First-principles data

| compound | symmetry | method | result |
|---|---|---|---|
| C12H28BrN | I-4 | r²SCAN+rVV10 | average volume of carbon atoms by Bader partitioning 8.7 Å3; average volume of hydrogen atoms by Bader partitioning 6.5 Å3; average volume of nitrogen atoms by Bader partitioning 7.2 Å3; average volume of bromine atoms by Bader partitioning 42.2 Å3 |
| Pb2Bi2Se2S3 | #164 | r²SCAN+rVV10 | average volume of lead atoms by Bader partitioning 24.1 Å3; average volume of bismuth atoms by Bader partitioning 23.8 Å3; average volume of selenium atoms by Bader partitioning 33.6 Å3; average volume of sulfur atoms by Bader partitioning 27.4 Å3 |
| Sm2Be2GeO7 | #113 | r²SCAN | average volume of samarium atoms by Bader partitioning 15.1 Å3; average volume of beryllium atoms by Bader partitioning 1.4 Å3; average volume of germanium atoms by Bader partitioning 7.2 Å3; average volume of oxygen atoms by Bader partitioning 13.8 Å3 |
| K5ClF4 | #166 | r²SCAN | average volume of potassium atoms by Bader partitioning 20.0 Å3; average volume of chlorine atoms by Bader partitioning 33.4 Å3; average volume of fluorine atoms by Bader partitioning 18.8 Å3 |